GGA-PBE gives PdSnF8 (Imm2) (compare: mixture) a volume in PBE of 14.14 Å³ per atom and a formation energy in PBE of -1.734 eV per atom.
GGA-PBE gives tetragonal NaW₂O₆ (P4/mmm, tetragonal) (compare: elements) a volume in PBE of 12.82 Å³ per atom and a formation energy in PBE of -2.174 eV per atom.